DFT results

We ran r²SCAN on MgHgSe2 (Cm) and found that its Voigt–Reuss–Hill shear modulus is 15.59 GPa, its Young's modulus (Voigt–Reuss–Hill average) is 42.34 GPa, its νH is 0.358, its longitudinal sound velocity vl (polycrystalline) is 3.511 km s⁻¹, its transverse elastic wave velocity in the polycrystal is 1.652 km s⁻¹ and its elastic-constant Debye temperature TD is 182.7 K. We ran LDA on a sheet of Hf3Ta2S2Se8 (Cm) (2 layers) and found that its E_vac − EF is 5.48 eV. When Fe incorporated on the Hf sublattice (FeHf) in cotunnite hafnium(IV) oxide (Pnma) (1 in 8) is calculated with r2SCAN+rVV10, the substitutional energy is 8.48 eV. When a neutral vacancy on the In sublattice (VIn) (site 5 of 7) in In7N2P2Sb3 (R3m) (42-atom cell, from the pure elements) is calculated with r²SCAN, the E_f is 1.28 eV. We ran HSE06 on a (11-20) slab of IrRh2Pt (R-3m) (4.1 Å film) and found that its E_vac − EF is 4.54 eV. When a (0 1 0) slab of BaAg5Zn2 (Immm) (3.8 Å film) is calculated with HSE06 (remark: doubtful), the density of electronic states g(E) within roughly 0.2 eV on either side of the Fermi level is 0.559 states/eV per atom. When a (0 1 0) slab of CaAuBiSe3 (P21/m) (6.0 Å film) is calculated with PBEsol, the CBM depth below vacuum is 3.22 eV. We ran optB86b-vdW on a (0001) slab of Ir2CoAl4 (R-3m) (6.6 Å film) (remark: doubtful: it includes the strain energy of another functional's geometry) and found that its E_surf is 1.75 J m⁻². When a (1 0 0) slab of Ir2CuO6 (P42/mnm) (6.7 Å film) is calculated with HISS, the E_vac − EF is 7.60 eV. We ran TM on Rh incorporated on the Ir sublattice (RhIr) in Y2Ir3Zn (R-3m) (1 in 12) and found that its density of electronic states g(E) within roughly 0.4 eV on either side of the Fermi level is 0.718 states/eV per atom. When the (11-20) surface of Ta2MoN3 (P-6m2) (8.7 Å film) is calculated with PET-OMat-S (machine-learned potential), the E_surf is 2.17 J m⁻². When a neutral Ru vacancy in RuPt2CuAl2 (P-4m2) (24-atom cell, from the pure elements) is calculated with r²SCAN, the E_f is 0.20 eV. When Co incorporated on the Ni sublattice (CoNi) in YPt3Ni2 (P6/mmm) (1 in 12) is calculated with rev-vdW-DF2, the density of electronic states g(E) within roughly 0.4 eV on either side of the Fermi level is 0.921 states/eV per atom, the spin polarization ratio near the Fermi energy is -4.73 %, the total spin moment per cell is 1.152 Bohr magnetons and the largest local spin magnetic moment μ_spin is 1.186 Bohr magnetons. When Ge substituting for C (next to 1 Mo and 3 Si) in WMoSi3C5 (R3m) (1 in 20) is calculated with HSE06 (remark: doubtful: it includes the strain energy of another functional's geometry), the substitutional energy is 2.81 eV. We ran PBEsol on Sr2UCu2S5 (C2/m) and found that its heat of formation is -1.41 eV atom⁻¹. We ran HSE06 on S incorporated on the Br sublattice (SBr) (site 3 of 6) in RbGaBr6 (P1) (1 in 18) (remark: doubtful: it includes the strain energy of another functional's geometry) and found that its substitutional energy is 2.33 eV.